Ca2Y2O5 (space group P-3) was studied in DFT (r2SCAN), where its volume equals 14.5 Å³ per atom.
A (102)-oriented surface of AuRb3O (space group Pnma, No. 62) was studied in DFT (r2SCAN) (remark: may be polar), where its surface energy equals 0.25 J/m².
Sn5Co4 (space group C2/m, No. 12) was studied in DFT (r2SCAN), where its formation energy equals 0.08 eV per atom.
IrMn2O6 (space group Pbcn, No. 60) was studied in r2SCAN+U, where its density equals 7.56 g/cm³, its energy above competing phases equals 49 meV/atom and its states at Fermi level equals 0.07 per eV per atom.